First-principles data

compound & space group & system & theory & remark & result \\
\hline
La₄RuGa₂ & #1 & - & OFR2 & - & mean density of states in a window of roughly ±0.4 eV centred on E_F 0.854 states/eV per atom \\
Zr₄CoPd & #124 & (101)-oriented surface, 8.3 Å thick film & EAM (force field) & - & surface formation energy 1.65 J/m² \\
ScAgGa & Immm & - & r2SCAN meta-GGA & - & formation energy per atom -0.44 eV per atom \\
TaCoCuAl & #216 & (110)-oriented surface, 8.4 Å thick film & WC & - & workfunction 4.53 eV \\
Ir₃NiSi₂ & #115 & - & HSE06 hybrid DFT & - & mean density of states in a window of roughly ±0.4 eV centred on E_F 0.407 states/eV per atom \\
Sr₂CuF₆ & #64 & neutral strontium vacancy, supercell of 36 atoms & r2SCAN meta-GGA & doubtful & net magnetic moment of the simulation cell (spin only) 2 μ_B \\
AgS₂ & #69 & - & r2SCAN meta-GGA & - & mean density of states in a window of roughly ±0.4 eV centred on E_F 0.152 states/eV per atom \\
ordered Hf₀.₅Zr₀.₂₅Ti₀.₂₅N & #166 & (112̄0)-oriented surface, 4.7 Å thick film & HSE06 hybrid DFT & doubtful: it includes the strain energy of another functional's geometry & surface formation energy 2.99 J/m² \\